First-principles data

HSE06 on r2SCAN geometries gives a Zn atom (bonded to 4 O; 2.64 Å from the defect) at interstitial H (charge -1; as a hydroxyl; nearest metals Zn at 2.4 Å, Zn at 2.4 Å, Zn at 2.5 Å, Zn at 2.6 Å and Zn at 2.6 Å) in a-InZnO (In:Zn = 1:5) (remark: such values missed their lab check; a learned potential made the glass; it may ionize in a larger cell; metals trap two of the electrons, and in HSE06 such forms are almost never as stable as charge +1; includes a lasting rearrangement of the glass; the sign means little, as η is near 1) a C_Q(⁶⁷Zn) of 21.7 MHz.
HSE06 predicts that a complex of a vanadium-on-Si substitution and a F-on-C substitution in 4H-SiC (No. 186) (4H polytype, charge 0, spin 1, on the hexagonal site of Si and the quasi-cubic site of C, about Cs symmetry, nucleus: Si with 4 C at 1.85 to 1.91 Å, 3.09 Å from the atom with the most spin, mean of 2 alike) (remark: the isotropic part lacks core polarization) has a ²⁹Si principal hyperfine coupling constant (smallest in magnitude) of -16.6 MHz, a ²⁹Si A-tensor principal component of second-largest magnitude of -17.0 MHz and a largest-magnitude principal value of the ²⁹Si hyperfine tensor of -19.8 MHz.
rev-vdW-DF2 gives Al(CH3CH(CH2)CH3)F2 adsorbed on Al-terminated D023-ZrAl3(110) a minimum Al-Al bond length between adsorbate and surface of 2.83 Å, a shortest Al-Zr distance (adsorbate Al, surface Zr) of 2.96 Å, a shortest F-Al distance (adsorbate F, surface Al) of 1.87 Å, an intramolecular Al–C bond length of the adsorbed species of 1.98 Å, an internal C-C bond length of the adsorbate of 1.53 Å and a maximum Al-F bond length within the adsorbate of 1.86 Å.
r2SCAN predicts that O on N's site near the interface of SiO2 on Si3N4 (0.5 Å into the amorphous Si3N4 from interface 2, at a site bonded to 3 Si) (remark: one site in one model; the same calculation in HSE06 missed its lab check) has a disproportionation energy U_eff for 2 D^q → D^(q+1) + D^(q−1), q = 0 of 0.59 eV.
r2SCAN+rVV10 gives the reaction Ge-O-H* + Sn(NMe2)4 → Ge-O-Sn(NMe2)3* + HNMe2 (next cycle's ligand exchange; following O-H* + GeCl4 → O-GeCl3* + HCl and then O-GeCl3* + H2O → O-GeCl2(OH)* + HCl and then O-GeCl2(OH)* + H2O → O-GeCl(OH)2* + HCl and then O-GeCl(OH)2* + H2O → O-Ge(OH)3* + HCl; the grafted Ge is bonded to one O of the surface) on α-cristobalite SiO2(101) with a single-silanol surface concentration of 4.9 × 10¹⁴ cm⁻² (calculated in a cell of 1.63 square nanometers) a length of the newly formed Sn–O bond in the product of 1.96 Å.
DD-r2SCAN gives an Al-on-As antisite defect in zinc-blende AlAs (No. 216) (total magnetic moment 0 μB for q = +4 and 1 μB for q = +3) (remark: one charge is never the lowest (negative U); such values missed their lab check) an emission FWHM at 0 K for electron capture in charge state +4 of 0.21 eV.
r2SCAN+rVV10 gives a t-HfO2 (101) slab in vacuum (P42/nmc, 5 cation layers) (indexed with a = 3.6 Å, b = 3.6 Å, c = 5.2 Å, O adatoms in a peroxo configuration, 4 per 45 Å² cell on each face) (remark: not checked against measurements; it may have no barrier to the lower form; only metastable) an average metal–oxygen bond distance for surface O bonded to 3 cations of 2.10 Å, an average net atomic charge (Bader) of surface oxygen with 3 cation neighbors of -1.30 e, an average metal–oxygen bond distance for surface O bonded to 4 cations of 2.21 Å, an average net atomic charge (Bader) of surface oxygen with 4 cation neighbors of -1.35 e, a mean bond length of peroxide O bound to 2 cations at the surface of 2.17 Å and a mean Bader charge of O in surface peroxide (O–O) units bound to 2 cations of -0.67 e.
optB88-vdW//rev-vdW-DF2 predicts that NH3 adsorbed on the Ir(211) surface with 1.6 preadsorbed EtCp ligands per nm² (1.82 nm² of surface per periodic cell) (remark: the same calculation in rev-vdW-DF2 missed its lab check on clean surfaces) has an E_ads (negative if bound) of -1.12 eV.
r2SCAN+rVV10 predicts that the etch step (*Si)3Si(OH) + HF(g) + HF(g) → (*Si)3SiF + HF(g) + H2O(g) (HF replacing OH, with a second HF as the proton's relay) on OH-passivated Si(111) with one OH per outermost Si atom (computational cell spanning 1.15 nm² in the surface plane) has a Si-F distance at the transition state (a bond that the reaction forms) of 2.22 Å, a F-H distance at the transition state (a bond that the reaction forms) of 1.04 Å, a O-H distance at the transition state (a bond that the reaction forms) of 1.00 Å, a F···H distance in the TS, shorter of the two bonds that break of 1.26 Å, a F-H bond length at the saddle point, longer of two broken bonds of 1.60 Å and a scissile Si–O bond length in the transition structure of 1.84 Å.
ωB97M-V/SMD//B3LYP-D4 predicts that the second transition state in the aqueous cleavage of the Ge-O bond of Ge(OH)F2-OSiH3 (a cluster model of SiGe's oxide) by acid hydrolysis with H3O⁺ (3 further explicit waters, etchant at 1 mol/L, associative path; at this point: 2 H transfers) has a Wiberg bond order (WBO) of the germanium–oxygen bond to the leaving group of 0.76, an IAO charge on the central Ge atom of 1.84 e and a net atomic charge of the leaving O from IAO population analysis of -0.97 e.
r2SCAN gives magnesium- and silicon-codoped wurtzite AlN, with 16.7% and 16.7% of cation sites occupied, respectively ((0001) thin film, in-plane biaxial strain -3%, one Al32Mg8Si8N48 quasirandom supercell, homogeneous ferroelectric switching along the path through the planar h-BN-like configuration) (remark: not checked against measurements) a polarization switching barrier of 639.8 meV per formula unit, an end-point energy difference of the switching path (final minus initial) at fixed dopant arrangement of 0.7 meV per formula unit and a c-axis spontaneous polarization, half the polarization change on switching of 148.7 μC cm⁻².
DLPNO-CCSD(T)/CBS//B3LYP-D4 plus ωB97M-V/SMD solvation gives the aqueous cleavage of the Si-O bond of Si(CH3)(OH)2-OSiH3 (a cluster model of a low-k organosilicate) by OH⁻ (1 further explicit water, etchant at 1 mol/L, associative path) (remark: this method missed its lab check; with so few waters the barrier may be far off) a Gibbs free energy barrier at 25 °C (largest rise from the reactants or any preceding minimum) of 56.0 kJ/mol and a common logarithm of the transition-state theory (TST) rate per bond per second in 1 molar etchant at 25 °C of 3.0.
optB88-vdW//rev-vdW-DF2 gives the loss of one N atom from adsorbed N2O to the Mo(110) surface, leaving NO* and N*, at a CO precoverage of 10.7 per nm² (1.12 nm² of surface per periodic cell) (remark: the same calculation in rev-vdW-DF2 missed its lab check on clean surfaces' barriers; the barrier may be too high, as the path starts above the reactants' lowest state) a reverse reaction barrier with respect to separately adsorbed products of 1.93 eV.
LAK on r2SCAN geometries gives an O atom (bonded to 2 Ga and 1 Zn; 2.66 Å from the defect) at an O vacancy holding one H (charge +1; as H on metal; the missing O was bonded to 2 Ga and 2 Zn; nearest metals Ga at 2.2 Å, Zn at 2.4 Å, Ga at 2.4 Å, Zn at 2.6 Å and Ga at 3.5 Å) in a-GaZnO (Ga:Zn = 2:1) (remark: such values missed their lab check; a learned potential made the glass) a ¹⁷O NMR quadrupolar coupling parameter C_Q of 5.22 MHz.
r2SCAN gives TiAl (No. 123) (L1_0 phase at a negative pressure of −2 GPa held constant, pulled along [001], all other stresses relaxed, stress and strain referred to the dilated cell) (remark: past the first instability in r2SCAN) a volumetric strain at a tensile strain of 35% of 21.5 %, a volumetric strain at a tensile strain of 37.5% of 23.5 %, a volumetric strain at a tensile strain of 40% of 25.5 % and a volumetric strain at a tensile strain of 42.5% of 27.5 %.
ωB97M-V//ωB97X-D3(BJ) gives the addition reaction MoOCl3 + HI → Mo(OH)Cl3I in the gas phase an Eckart tunneling correction factor for the highest transition state at 100 °C of 4.2, an Eckart tunneling correction factor for the highest transition state at 200 °C of 2.3, an Eckart tunneling correction factor for the highest transition state at 300 °C of 1.8 and an Eckart tunneling correction factor for the highest transition state at 400 °C of 1.5.
transition-state theory on RPBE with PBEsol's prefactor predicts that a F adatom on Ru(10-10) (remark: the same calculation in r2SCAN+rVV10 missed its lab check on barriers; the slab's magnetism may be an artefact) has a single-path hopping rate in the second most favourable direction at 25 °C of 560 s⁻¹, a single-path hopping rate in the second most favourable direction at 100 °C of 61000 s⁻¹, a single-path hopping rate in the second most favourable direction at 250 °C of 1.3e+07 s⁻¹ and a single-path hopping rate in the second most favourable direction at 400 °C of 2.5e+08 s⁻¹.
DD-RSH-CAM predicts that an In-on-Zr substitution in monoclinic ZrO2 (No. 14) (remark: this method missed its lab check) has a (+1/-1) defect level above the top of the valence band of 1.64 eV and a (+1/-1) defect level below the bottom of the conduction band of 4.69 eV.
r2SCAN+rVV10 gives CF4 adsorbate on the clean (111) surface of palladium (molecular adsorption, coverage 0.95 nm⁻²) (remark: this method missed its lab check) an adsorption energy E_ads (negative = exothermic) of -0.28 eV.
HSE06 ΔSCF on r2SCAN+rVV10 geometries gives a C atom (in C5H7O2; bonded to 3 H and C; 2.8 Å above the adsorbate-free surface's top heavy atom) of reacted acetylacetone (enol) (split into C5H7O2 (on Ga) and H (on O)) on (010)-oriented β-Ga2O3 with a hydroxylated surface (terminal OH: 5.8 × 10¹⁴ cm⁻², bridging OH: 5.8 × 10¹⁴ cm⁻²) (adsorbed at an areal density of 0.73/nm²) (remark: its lab check passed, but had no case like this; other products may be lower) a C 1s binding energy (referenced to the vacuum level of the adsorbate-free surface, calibrated to one measured line) of 290.72 eV.
r2SCAN gives a Be–Mn defect pair (Be_i–Mn_Ga) in alpha-GaN (charge +1, Cs symmetry, local vibrational mode: the 3rd highest of 7, mostly of atoms other than the defect's Be, in a phonon gap) (remark: its lab check passed, but had no case like this) a harm. freq. of 517 cm⁻¹.
rev-vdW-DF2//r2SCAN+rVV10 predicts that acetylacetone (enol) adsorbed on bare tetragonal SrTiO3(001), SrO-ended (coverage 0.83 per nm², reacted: split into C5H7O2 (on Sr) and H (on O), 1 O-H bond opened) (remark: the real surface's reconstruction is left out; other products may be lower) has an E_ads for reactive adsorption from the gas phase (negative if exothermic) of -2.22 eV.
r2SCAN predicts that Ga on Sr's site in Aurivillius-phase SrBi2Ta2O9 (Cmc21) has a r_min(Ga–O), charge state q = +1 of 1.89 Å and a Ga dopant offset from the lattice site at q = +1 of 0.88 Å.
HISS gives the Ga_Al substitutional defect near the Al2O3/GaN(0001) interface (2.2 Å into the amorphous Al2O3 from interface 1, the Ga face, (0001), of GaN against Al2O3, at a site bonded to 5 O, Fermi level at the VBM of GaN, against α-Ga and fcc Al) (remark: one site in one model; includes a wider rearrangement of the stack; a hybrid's energy for a metal is a doubtful reference; not checked against measurements) a defect formation energy in charge state 0 of 2.73 eV.
r2SCAN+rVV10 predicts that an isolated He atom on unsupported monolayer WSe2 (1H phase) with one upper-surface Se vacancy (physisorbed above the sheet, at its energy minimum) has a M_tot (spin) of 0.00 μB.
ωB97X-D3(BJ) predicts that Ta(CH3O)5 + Si2H6 → TaH(CH3O)4 + CH3OSiH2SiH3 (gas-phase ligand exchange) has a length of the newly formed Ta–H bond in the first product of 1.79 Å, a Ta–H Mayer bond order in the first product (new bond) of 0.98, a charge on Ta in the first product from Hirshfeld population analysis of 0.78 e, a Si–O internuclear separation for the new bond in the second-listed product of 1.65 Å, a Mayer bond index for the Si-O bond formed in the second product of 1.14 and a Hirshfeld (stockholder) charge on the reaction-centre Si of the second product of 0.29 e.
r2SCAN ΔSCF on r2SCAN+rVV10 geometries gives a C atom (in C2H6N; bonded to 3 H and N; one of 2 alike) of the adsorbed product of the step SiMe3(NMe2) → SiMe3* + NMe2* on pristine gold (111) substrate (adsorbed at an areal density of 0.86/nm²) (remark: its lab check passed, but had no case like this; the real surface's full reconstruction is left out; the product may have lower forms) a binding energy of the C 1s photoemission line (zero at the Fermi level, calibrated using one measured line) of 284.69 eV.
r2SCAN predicts that an O atom (bonded to 1 Ga and 3 Zn; 2.92 Å from the defect) at an O vacancy (charge 0; the missing O was bonded to 4 Zn; nearest metals Zn at 1.7 Å, Zn at 1.8 Å, Zn at 2.0 Å, Zn at 3.1 Å and Zn at 3.3 Å) in a-GaZnO (Ga:Zn = 1:2) (remark: not checked against measurements; a learned potential made the glass; with the core hole its sign may differ) has an initial-state O 1s core-level binding energy shift relative to the O average in the defect-free film of 0.42 eV and an initial-state O 1s core-level binding energy shift relative to the same atom in the defect-free structure of -0.22 eV.
harmonic transition-state theory on optB88-vdW//rev-vdW-DF2 predicts that H transfer from adsorbed cyclo[CH2CH2CH2CHCH2CH2CHCH] to the Rh(100) surface to form adsorbed cod (cod: 1,5-cyclooctadiene) (remark: the same calculation in rev-vdW-DF2 missed its lab check on barriers) has a log10 of the forward rate coefficient in s⁻¹ at 200 °C of 9.1, a log10 of the forward rate coefficient in s⁻¹ at 300 °C of 9.8, a log10 of the forward rate coefficient in s⁻¹ at 400 °C of 10.4 and a 300 °C reverse rate constant per site at unit coverages, log10(k/s⁻¹) of 5.9.
r2SCAN with a full core hole gives the O atom (of those within 4 Å) whose 1s level changes most at an O vacancy (charge 0) in In-Ga-Zn oxide (amorphous, 4:1:1 metal atomic ratio) (remark: such values missed their lab check; a learned potential made the glass; some sites may ionize in a larger cell; some sites aren't minima in HSE06; some sites include a lasting rearrangement of the glass) a shift in the O K-edge absorption threshold from that of the same atom with no defect, average of 25 sites of -0.29 eV, a defect-induced shift of the O K-edge XAS onset for the same atom (lowest of 25 sites) of -0.89 eV, a maximum signed shift among 25 sites of the O K-edge NEXAFS onset from that of the same atom in the defect-free cell of 0.50 eV, a 1σ width of the distribution of O K-edge absorption onset shifts over 25 sites of 0.33 eV, an O K-edge onset shift relative to the same atom without the defect, averaged over the 4 sites bonded to 2 In and 1 Ga of -0.22 eV and an O K-edge onset shift relative to the same atom without the defect, averaged over the 3 sites bonded to 2 In and 1 Zn of -0.50 eV.
HSE06 ΔSCF on r2SCAN+rVV10 geometries predicts that an F atom (bonded to 3 In of the surface) of reacted MoF6 (split into F5MoO (with O from the slab, on In) and F (on In)) on fluorinated bixbyite In2O3(111) surface (3.4 bridging F/nm²) (adsorbed at an areal density of 0.56/nm²) (remark: its lab check passed, but had no case like this; other products may be lower) has a F 1s binding energy (referenced to the vacuum level of the adsorbate-free surface, calibrated to one measured line) of 690.14 eV.
LAK on r2SCAN geometries gives Zn2SnO4 (P4122) with a 3.12% Si fraction on the Zn sublattice (7.7×10²⁰ cm⁻³) (uncharged dopants in a regular array, each next to 4 oxygen atoms, r2SCAN lattice as before doping, point symmetry 2 at the dopant, SOC ignored) (remark: not checked against measurements; another form is close in energy, and other methods may prefer it) a shift of the valence band maximum on doping, referenced to the host atomic cores of -0.019 eV, a valence-band-edge spectral weight after doping of 91 %, a projection of the VBM state onto Si of 0.0 %, an energy shift of the bottom of the conduction band on doping, with the cores of the host atoms lined up of -0.117 eV, a spectral weight retained by the conduction band edge of 98 % and a projection of the CBM state onto Si of 0.9 %.